HSE06 predicts that a Zn substitutional on Sn (5-fold site) in Ca₂Pt₄AuSn₃ in C222, No. 21 (1 in every 9 substituted) has a D(E) averaged from about 0.4 eV below to about 0.4 eV above E_F of 0.338 states/eV per atom.